First-principles data

Formula  Symmetry  Case  Theory  Remark  Result
CsAuSe₄  Cmcm  -  r2SCAN+rVV10  -  electric field gradient (EFG) Vzz at gold nuclei 38.2 ×10²¹ V/m²; EFG asymmetry parameter η at the Au site 0.00
ScSbTe₃  Pnma  -  r2SCAN with spin–orbit coupling  The undoped crystal's own electrons and holes change the coefficient by 10 μV/K or more up to 10¹⁸ per cm³ at 600 K and up to 10¹⁹ at 900 K, and the second set's often at heavier doping and lower temperature too. Those values hang on the gap, and on giving electrons and holes the same relaxation time. r2SCAN usually makes a gap too narrow. HSE06 gives these bands a gap of 0.95 eV  c-axis electrical conductivity per relaxation time σ/τ of the undoped material at 300 K 1.6e-06 ×10¹⁸ per Ω m s
CdGeN2  I-42d  interstitial N, in equilibrium with the phases into which the crystal would decompose  r2SCAN with HSE06 band edges  further charges may be stable  formation energy in the +3 charge state with the Fermi level at the valence band maximum 0.86 eV; formation energy in the +2 charge state with the Fermi level at the valence band maximum 1.11 eV
CoOs(NH₃)₆(SCN)₆  P1̄  -  r2SCAN+rVV10  -  unsigned quadrupole coupling constant (QCC) of Os 439 MHz; highest Os NQR frequency 234 MHz